Simulation summary

- post-perovskite calcium iridate, -0.5% biaxial strain in the (001) plane: PBE spin polarisation of the electronic states near the Fermi level -23.83 %, highest spin magnetic moment among all atomic sites 0.348 μ_B, E_strained − E_unstrained 0.686 meV atom⁻¹, average of the two in-plane principal stresses (tension taken as positive) -1.687 GPa
- Se₂Te₂VZr, 2D slab: WC spin polarisation of the electronic states near the Fermi level 62.82 %, highest spin magnetic moment among all atomic sites 1.265 μ_B
- BaBi₄CaMn₂ (space group No. 99), +2% biaxial strain in the (100) plane, other dimensions held: PBE (remark: not the ground state) spin polarisation of the electronic states near the Fermi level -18.96 %, highest spin magnetic moment among all atomic sites 3.909 μ_B
- Nb₂O₈VW (space group No. 6), +1.5% uniaxial strain along [100]: PBEsol spin polarisation of the electronic states near the Fermi level 21.08 %, highest spin magnetic moment among all atomic sites 1.207 μ_B, E_strained − E_unstrained 1.269 meV atom⁻¹, axial stress under uniaxial loading (tensile positive) 2.359 GPa